DFT results

| Compound | Space group | System | Method | Result |
|---|---|---|---|---|
| Sr₂NiO₃Cl | - | (100) film, thickness ≈ 8 Å, Mn substituted for the outermost Ni | PBEsol+DMFT | largest long-lived d-shell local moment in the paramagnetic state 3.006 μ_B; largest instantaneous d-shell moment m_inst 3.194 μ_B |
| Hg₃Zn₃Se₄Te₂ | #8 | neutral Zn self-interstitial (Znᵢ), 36-atom host supercell | MGGAC | calculated largest gap near E_F 0.546 eV; calculated energy gap between occupied and unoccupied states 0.546 eV |